Computed values

| crystal | functional | remark | Cl–V pair migration energy along [001] (Cu sites) [eV] | Cl–V pair migration energy along [2-30] (Cu sites) [eV] |
|---|---|---|---|---|
| Cl diffusion along the Σ13 (320)[001] symmetric tilt grain boundary in fcc Cu | DFT-PBEsol | the same calculation in r2SCAN missed its lab check | 1.18 | 1.51 |